PdGaRhO6 (space group P42nm) by r2SCAN => avg. spin mag. moment per Rh (own + induced) 1.73 μ_B
LiSrCoF<sub>6</sub> (space group P2<sub>1</sub>/c, #14) by r2SCAN+U => avg. spin mag. moment per Co (own + induced) 4 μ_B
AgMg(CO<sub>3</sub>)<sub>2</sub> (space group P-1, #2) by r2SCAN => avg. spin mag. moment per Ag (own + induced) 1 μ_B
MnP<sub>2</sub>O<sub>7</sub> (space group P-1, #2) by r2SCAN+U => avg. spin mag. moment per Mn (own + induced) 3 μ_B
Mg<sub>3</sub>MnO<sub>4</sub> (space group I4/mmm, #139) by r2SCAN => avg. spin mag. moment per Mn (own + induced) 4.92 μ_B
FeNb<sub>2</sub>Se<sub>4</sub> (space group C2/m, #12) by r2SCAN (remark: With all its spins parallel, the crystal lies 68 meV per spin above this order in r2SCAN, which is far more than in the model. So its spins don't follow the model, and none of these values can be relied on) => avg. spin mag. moment per Fe (own + induced) 3.76 μ_B
Li5CrBr4Cl4 (space group Cmmm) by r2SCAN+U => avg. spin mag. moment per Cr (own + induced) 3 μ_B
VNiGe (space group P6<sub>3</sub>/mmc, #194) by r2SCAN => avg. spin mag. moment per V (own + induced) 2 μ_B
InCrF<sub>6</sub> (space group R-3, #148) by r2SCAN+U => avg. spin mag. moment per Cr (own + induced) 3 μ_B
NaAcCoO<sub>4</sub> (space group P2<sub>1</sub>/m, #11) by r2SCAN+U => avg. spin mag. moment per Co (own + induced) 5 μ_B
Zn<sub>4</sub>FeSe<sub>5</sub> (space group Cm, #8) by r2SCAN => avg. spin mag. moment per Fe (own + induced) 3.88 μ_B
silver(II) sulfate (space group Pnma, #62) by r2SCAN => avg. spin mag. moment per Ag (own + induced) 0.80 μ_B
iron aluminate (space group I4<sub>1</sub>/amd, #141) by r2SCAN+U => avg. spin mag. moment per Fe (own + induced) 4 μ_B
CoSnF<sub>6</sub> (space group R-3, #148) by r2SCAN+U => avg. spin mag. moment per Co (own + induced) 3 μ_B
SrFeF<sub>5</sub> (space group P2<sub>1</sub>/c, #14) by r2SCAN+U => avg. spin mag. moment per Fe (own + induced) 5 μ_B
Y<sub>3</sub>Fe<sub>2</sub>Si<sub>3</sub> (space group Cmcm, #63) by r2SCAN (remark: With all its spins parallel, the crystal lies 53 meV per spin above this order in r2SCAN, which is far less than in the model. So its spins don't follow the model, and none of these values can be relied on) => avg. spin mag. moment per Fe (own + induced) 1.73 μ_B
CsCaMnBr<sub>5</sub> (space group C2/c, #15) by r2SCAN+U+rVV10 => avg. spin mag. moment per Mn (own + induced) 5 μ_B
Rh(Se2O5)(SeO4) (space group Cc) by r2SCAN => avg. spin mag. moment per Rh (own + induced) 1 μ_B
Ba<sub>2</sub>MnGaS<sub>5</sub> (space group Cmc2<sub>1</sub>, #36) by r2SCAN+rVV10 => avg. spin mag. moment per Mn (own + induced) 4 μ_B
Na<sub>6</sub>CrCl<sub>8</sub> (space group I4/mmm, #139) by r2SCAN+U => avg. spin mag. moment per Cr (own + induced) 4 μ_B
YCu<sub>3</sub>(OH)<sub>6</sub>Cl<sub>3</sub> (space group P-3m1, #164) by r2SCAN+U => avg. spin mag. moment per Cu (own + induced) 1 μ_B
Rb<sub>3</sub>SrMn<sub>2</sub>F<sub>9</sub> (space group P-3m1, #164) by r2SCAN+U => avg. spin mag. moment per Mn (own + induced) 5 μ_B
CoMnO<sub>4</sub> (space group P-1, #2) by r2SCAN => avg. spin mag. moment per Co (own + induced) 0.88 μ_B, avg. spin mag. moment per Mn (own + induced) 2.75 μ_B
HfFe2P2 (space group P-3m1) by r2SCAN (remark: With all its spins parallel, the crystal lies 77 meV per spin above this order in r2SCAN, which is far more than in the model. So its spins don't follow the model, and none of these values can be relied on) => avg. spin mag. moment per Fe (own + induced) 1.94 μ_B